Within DFT-r2SCAN, Ba2Pt3Ga (Pmm2) is found to have a D(E) averaged from about 0.2 eV below to about 0.2 eV above E_F of 0.473 states/eV per atom, a Hill-averaged shear modulus G_H of 23.19 GPa, an E_Hill of 62.74 GPa, a VRH Poisson's ratio of 0.353, an aggregate compressional wave velocity V_P of 3.220 km/s and a transverse sound velocity v_t of the polycrystalline aggregate of 1.536 km/s.

GaAl2P3 (Immm) (on the lattice of GaAl2As3) was studied in DFT (LDA), where its D(E) averaged from about 0.2 eV below to about 0.2 eV above E_F equals 0.511 states/eV per atom.

MgScPdNi (F-43m) was studied in r2SCAN+rVV10, where its D(E) averaged from about 0.2 eV below to about 0.2 eV above E_F equals 0.621 states/eV per atom and its average band velocity magnitude at E_F equals 5.627 10⁵ m/s.

Within DFT-PBEsol, LiCu3 (Pmm2) (with the lattice vectors of PdCu3) is found to have a D(E) averaged from about 0.2 eV below to about 0.2 eV above E_F of 0.315 states/eV per atom, an isotropically averaged Drude plasma energy of 7.175 eV and a direction-averaged ρλ of 8.682 10⁻¹⁶ Ω m².

Within DFT-PBEsol, V4CrFe (P4/mmm) is found to have a D(E) averaged from about 0.2 eV below to about 0.2 eV above E_F of 0.672 states/eV per atom, a Hill-averaged shear modulus G_H of 75.92 GPa, an E_Hill of 205.5 GPa, a c11 of 388.2 GPa, a c12 of 172.7 GPa and a c13 of 148.4 GPa.

Within DFT-HSE06, PdIn (Pm-3m) (uniaxial strain ∥ [110]: +0.8%) is found to have a D(E) averaged from about 0.2 eV below to about 0.2 eV above E_F of 0.265 states/eV per atom, an average band velocity magnitude at E_F of 12.98 10⁵ m/s, an elastic strain energy of 0.557 meV/atom and a σ (uniaxial, tension positive) of 1.103 GPa.

Within DFT-r2SCAN, quaternary Heusler MnCoNiSn ((001)-plane biaxial strain: +1%) is found to have a D(E) averaged from about 0.2 eV below to about 0.2 eV above E_F of 0.234 states/eV per atom, an average band velocity magnitude at E_F of 7.510 10⁵ m/s, a spin polarization ratio near the Fermi energy of 32.70 %, a largest on-site spin moment of 3.888 Bohr magnetons, an elastic strain energy of 1.661 meV/atom and a mean biaxial stress (tension positive) of 2.034 GPa.

Ga3NAs2 (Imm2) was studied in DFT-HSE06, where its D(E) averaged from about 0.2 eV below to about 0.2 eV above E_F equals 0.010 states/eV per atom.

W2Ru2CN (Imm2) was studied in DFT (LDA), where its D(E) averaged from about 0.2 eV below to about 0.2 eV above E_F equals 0.643 states/eV per atom.

Fe3Al2Si (P-3m1) was studied in DFT-r2SCAN, where its D(E) averaged from about 0.2 eV below to about 0.2 eV above E_F equals 0.765 states/eV per atom, its spin polarization ratio near the Fermi energy equals -65.85 %, its Hill-averaged shear modulus G_H equals 103.7 GPa, its E_Hill equals 258.9 GPa, its c11 equals 341.1 GPa and its c12 equals 97.13 GPa.

Within DFT-HSE06, Mo2Ru3Ag3 (Amm2) is found to have a D(E) averaged from about 0.2 eV below to about 0.2 eV above E_F of 0.475 states/eV per atom.

Within vdW-DF3-opt1, HfZr3Pd2 (P4mm) is found to have a D(E) averaged from about 0.2 eV below to about 0.2 eV above E_F of 0.678 states/eV per atom.